HSE run on Ag1 Bi2 Cu1 In2 [F222] (remark: doubtful: it relaxed to a cell whose proportions differ from the given one's by over 8%) finished: enthalpy of formation = 0.1 eV atom⁻¹
HSE run on Y6BiO12 [R-3] finished: enthalpy of formation = -3.1 eV atom⁻¹
SCAN+rVV10 run on As1 Ca1 N1 [P21/m] finished: enthalpy of formation = -0.8 eV atom⁻¹
SevenNet-0 (machine-learned potential) run on CsLiO2Cl [Cm] finished: enthalpy of formation = -1.3 eV atom⁻¹
r²SCAN run on Ag5 Cu3 [P4/mmm] finished: enthalpy of formation = 0.0 eV atom⁻¹
GGA-PBEsol run on Fr1 Hg1 Li1 Se1 Te1 [C2221] finished: enthalpy of formation = -0.8 eV atom⁻¹
LDA run on Mg2Cd2Zn2Te5S [C2] (remark: doubtful: it includes the strain energy of another functional's geometry) finished: enthalpy of formation = -0.6 eV atom⁻¹
r²SCAN run on ilmenite CoVO3 [R-3] finished: enthalpy of formation = -2.0 eV atom⁻¹
r²SCAN+D3(BJ) run on Hf2 S2 Se4 Ta1 [P3m1] finished: enthalpy of formation = -1.4 eV atom⁻¹
LDA run on Ga4 Mg1 [I4/m] finished: enthalpy of formation = 0.0 eV atom⁻¹
LAK run on Br6 Lu1 Rb3 [R-3] (remark: doubtful: it includes the strain energy of another functional's geometry) finished: enthalpy of formation = -2.2 eV atom⁻¹
RPA@r²SCAN run on Nb2Ga [I4/mmm] finished: enthalpy of formation = -0.3 eV atom⁻¹
GGA-PBEsol run on Al4 Cu3 Rh1 [P4/mmm] finished: enthalpy of formation = -0.4 eV atom⁻¹
HSE run on Hf1 S3 Se1 Ta1 [P3m1] (remark: doubtful: it includes the strain energy of another functional's geometry) finished: enthalpy of formation = -1.4 eV atom⁻¹
HSE run on Ba2 Nb1 O6 Ti1 [Fm-3m] (remark: doubtful: it includes the strain energy of another functional's geometry) finished: enthalpy of formation = -3.1 eV atom⁻¹
LDA run on S8 Tl2 Zn5 [I-4m2] (remark: doubtful: it includes the strain energy of another functional's geometry) finished: enthalpy of formation = -0.7 eV atom⁻¹
r²SCAN-L run on Al4 In2 N3 P3 [P3m1] finished: enthalpy of formation = -0.5 eV atom⁻¹
HSE run on HfZr3Ag8 [Immm] finished: enthalpy of formation = 0.0 eV atom⁻¹
GGA-PBEsol run on SrAg2S2 [I4/mmm] finished: enthalpy of formation = -0.8 eV atom⁻¹
SCAN+rVV10 run on N3 Ta1 V1 Zr1 [P3] (remark: doubtful: it includes the strain energy of another functional's geometry) finished: enthalpy of formation = -1.4 eV atom⁻¹
SevenNet-l3i5 (machine-learned potential) run on Cl3 Cs2 F2 Zn1 [Amm2] finished: enthalpy of formation = -1.8 eV atom⁻¹
r²SCAN+D3(BJ) run on Zr3MoRu2Si3 [Amm2] finished: enthalpy of formation = -1.0 eV atom⁻¹
LDA run on C1 O1 Ti2 [P-3m1] finished: enthalpy of formation = -1.9 eV atom⁻¹
r²SCAN+SOC run on Sc3Bi2Se [Immm] finished: enthalpy of formation = -1.1 eV atom⁻¹